Simulation summary

compound  space group  case  functional  result
Hg2ZnSeTe2  P3m1, trigonal  pressurized to 6 GPa  TASK  calculated minimum direct energy gap 0.298 eV
AlB6As7  R3, rhombohedral  -  GGA-PBEsol  elastic-constant Debye temperature TD 605.6 K